Calculated properties

InGaSeTe (R3m) by DFT (PBEsol) → hole mass (harmonic mean over directions) 0.110 m_e
α-NaH2N, +4.5% uniaxial strain along [001] by PBEsol+D3(BJ) (remark: doubtful: it relaxed to a cell whose proportions differ from the given one's by over 8%) → hole mass (harmonic mean over directions) 2.721 m_e, energy relative to the unstrained cell 1.548 meV/atom, uniaxial stress, positive in tension 0.929 GPa
tetragonal Ruddlesden-Popper Sr3Hf2O7 (I4/mmm) by DFT (PBEsol) → hole mass (harmonic mean over directions) 1.348 m_e
alpha-quartz silica, -0.5% biaxial strain in the (0001) plane by DFT (r2SCAN) (remark: doubtful: the differences between the cells may be largely numerical noise or rounding) → hole mass (harmonic mean over directions) 3.229 m_e
sodium orthovanadate (I-42m) by DFT (PBE) (remark: doubtful) → hole mass (harmonic mean over directions) 8.364 m_e
Ti3Si3N8 (R-3m) by DFT (PBE) → hole mass (harmonic mean over directions) 0.699 m_e
ordered Ca0.5Sr0.5FI (R-3m) by DFT (PBEsol) → hole mass (harmonic mean over directions) 0.618 m_e
LiCuIn2Te4 (I-4) by DFT (PBEsol) → hole mass (harmonic mean over directions) 0.196 m_e
GeSi11 (Pmm2), +3% uniaxial strain along [010], other dimensions held by DFT-LDA (remark: doubtful: the gap is so narrow that the bands may be inverted) → hole mass (harmonic mean over directions) 0.213 m_e
KNaMg2As2 (P4mm), +1.5% biaxial strain in the (100) plane by DFT (PBE) → hole mass (harmonic mean over directions) 0.275 m_e, energy relative to the unstrained cell 2.159 meV/atom, mean in-plane stress, positive in tension 0.897 GPa
ordered Mg0.5Zn0.5GeO3 (R3), on the lattice of MgZnSn2O6 by TASK → hole mass (harmonic mean over directions) 1.958 m_e
CsCl-type cesium auride, +1.2% uniaxial strain along [001] by DFT (PBE) → hole mass (harmonic mean over directions) 0.235 m_e, energy relative to the unstrained cell 0.300 meV/atom, uniaxial stress, positive in tension 0.192 GPa
orthorhombic SiS2 (Ibam) by revPBE+D3(BJ) → hole mass (harmonic mean over directions) 1.558 m_e
tungsten ditelluride, sheet, -1.5% biaxial strain in its plane by SCAN → hole mass (harmonic mean over directions) 0.402 m_e, mean in-plane stress, positive in tension -1.770 N/m
Li2HgI4 (I-4) by DFT (r2SCAN) → hole mass (harmonic mean over directions) 0.747 m_e
scandium tantalate (Cmmm), on the lattice of AlTaO4 by WC → hole mass (harmonic mean over directions) 1.816 m_e
ordered PbS0.125Se0.5Te0.375 (P3m1) by GLLB-SC → hole mass (harmonic mean over directions) 0.971 m_e
ordered Sn0.5Ge0.25Si0.25O2 (Pmmm), +2% biaxial strain in the (100) plane, other dimensions held by DFT (r2SCAN) → hole mass (harmonic mean over directions) 1.667 m_e, energy relative to the unstrained cell 10.94 meV/atom, mean in-plane stress, positive in tension 8.455 GPa
cadmium metastannate (R32), +0.8% biaxial strain in the (11-20) plane by DFT (PBE) (remark: doubtful) → hole mass (harmonic mean over directions) 1.662 m_e
Hf4CoIr3Sb4 (P-43m), -1.5% uniaxial strain along [111] by DFT (r2SCAN) → hole mass (harmonic mean over directions) 0.322 m_e, energy relative to the unstrained cell 3.134 meV/atom, uniaxial stress, positive in tension -3.300 GPa
ordered Sn0.625Ge0.375O (Cm) by DFT-LDA → hole mass (harmonic mean over directions) 1.319 m_e
GeHf5N8 (I-4) by DFT-LDA → hole mass (harmonic mean over directions) 2.217 m_e
Y3InAlN5 (Cm) by mBJ → hole mass (harmonic mean over directions) 1.065 m_e
PtS2, sheet, +4% biaxial strain in its plane by DFT (r2SCAN) → hole mass (harmonic mean over directions) 0.818 m_e, energy relative to the unstrained cell 41.59 meV/atom, mean in-plane stress, positive in tension 4.350 N/m